Simulation summary

Calculations on Si2H6(ads) → SiH3SiH2(ads) + H(ads) on Mo(110) at a Br precoverage of 3.6 nm⁻² (1.12 nm² surface supercell) with rev-vdW-DF2 (remark: this method missed its lab check on clean surfaces' barriers; an adsorbate has partly split; it may split as it lands; a reactant or product has no intact minimum; further bonds break past the saddle) yield a forward barrier Ea,fwd, referenced to the adsorbed reactant of 0.04 eV.
Calculations on surface decomposition of CH3* to CH2* + H* on the Al termination of NiAl(100) with RPBE//rev-vdW-DF2 yield a forward barrier Ea,fwd, referenced to the adsorbed reactant of 1.41 eV.
With rev-vdW-DF2, we obtain for the reaction Ir(C2H4)2(acac)* → Ir(CH3C(O)CC(CH3)O)(C2H4)2* + H* on Ir(111) precovered with 11.2 Al per nm² (1.61 nm² cell, acac: acetylacetonate) (remark: this method missed its lab check on clean surfaces' barriers; the surface itself rearranges; an adsorbed state may be short-lived; the barrier may be too high, as the path starts above the reactants' lowest state; the search may have missed a lower arrangement of the layer) a forward barrier Ea,fwd, referenced to the adsorbed reactant of 1.87 eV.
Calculations on the surface reaction CH3CH(CH2)NCHCNC(CH3)CH3_ads → CH3CH(CH)NCHCNC(CH3)CH3_ads + H_ads on CoSi2(110), Co/Si termination with rev-vdW-DF2 (remark: this method missed its lab check) yield a forward barrier Ea,fwd, referenced to the adsorbed reactant of 0.52 eV.
With optB88-vdW//rev-vdW-DF2, we obtain for the dissociation of adsorbed CCF3 into adsorbed CCF2 and F on Rh(100) (remark: the same calculation in rev-vdW-DF2 missed its lab check) a forward barrier Ea,fwd, referenced to the adsorbed reactant of 0.93 eV.
Calculations on HCOOH* dissociation into CHOH* + O* on the Ru(0001) surface at an acac coverage of 2.5 nm⁻² (1.59 nm² cell, acac: acetylacetonate) with r2SCAN+rVV10//rev-vdW-DF2 (remark: the same calculation in rev-vdW-DF2 missed its lab check on clean surfaces' barriers) yield a forward barrier Ea,fwd, referenced to the adsorbed reactant of 0.91 eV and a reverse activation barrier from the separately adsorbed products of 1.70 eV.
Calculations on the surface reaction SiBr2_ads → SiBr_ads + Br_ads on tetragonal MoSi2(110) terminated by both Mo and Si atoms with rev-vdW-DF2 (remark: this method missed its lab check) yield a forward barrier Ea,fwd, referenced to the adsorbed reactant of 0.40 eV and a transition-state energy relative to the gas-phase reactant of -2.66 eV.
With rev-vdW-DF2, we obtain for the elementary step RuF4* → RuF3* + F* at the Al/Ru-terminated (110) surface of RuAl (remark: this method missed its lab check) a forward barrier Ea,fwd, referenced to the adsorbed reactant of 0.47 eV.